When MgPo (P63/mmc) is measured, the density is 6.7 g/cm³ (NiAs type, calculated from lattice parameters). r2SCAN+rVV10 predicts that NiAs-type MgPo [P63/mmc] has a ρ of 6.80 g/cc and an energy of cohesion of 2.85 eV atom⁻¹.
r2SCAN+U predicts that SrBiFeTiO6 [R3] has a ρ of 6.65 g/cc.
r2SCAN+U gives monoclinic V3Al2FeO12 [C2/m] a ρ of 3.82 g/cc and a ΔE vs. competing phases of 27 meV atom⁻¹.
r²SCAN gives tetragonal In4LaNaI8 [I-4] a ρ of 4.88 g/cc, a ΔE vs. competing phases of 36 meV atom⁻¹ and an energy of cohesion of 2.76 eV atom⁻¹.
GGA-PBEsol predicts that tetragonal InNb2Hf2 [P4/nmm] has a ρ of 11.05 g/cc and a DOS at the Fermi level of 0.86 per eV per atom.
r²SCAN gives tetragonal Al4CuSc [I4/mmm] a ρ of 3.82 g/cc, a ΔE vs. competing phases of 34 meV atom⁻¹, an energy of cohesion of 4.10 eV atom⁻¹ and a DOS at the Fermi level of 0.28 per eV per atom.
rev-vdW-DF2 predicts that cubic ordered In0.25Ga0.75 [Pm-3m] has a ρ of 6.41 g/cc, a ΔE vs. competing phases of 39 meV atom⁻¹ and a DOS at the Fermi level of 0.42 per eV per atom.
r²SCAN predicts that monoclinic Zr2ThGeO8 [Cm] has a ρ of 6.95 g/cc, a ΔE vs. competing phases of 38 meV atom⁻¹ and an energy of cohesion of 7.01 eV atom⁻¹.